{"compound": "In4AlP4As", "space_group": "Cm, no. 8", "method": "PBEsol", "harmonic average of the effective mass of holes over crystal directions [m₀]": 0.147}
{"compound": "ZnIn2Te2Se2", "space_group": "Fmm2, no. 42", "method": "PET-OMat-S (machine-learned potential)", "formation enthalpy [eV per atom]": -0.5}
{"compound": "In2Ga2P3As", "space_group": "Pmm2", "system": "neutral In-on-As antisite, 32-atom cell, from the pure elements", "method": "PBE", "remark": "doubtful: it includes the strain energy of another functional's geometry", "E_form [eV]": 2.3}
{"compound": "ordered Cd0.8Hg0.2Te", "space_group": "Imm2, no. 44", "system": "(100)-oriented surface, 6.9 Å thick film", "method": "PBEsol", "mean nearest-neighbour distance [Å]": 2.776, "extent of the slab's atomic coordinates along the surface normal [Å]": 5.059, "shortest interatomic distance [Å]": 2.763}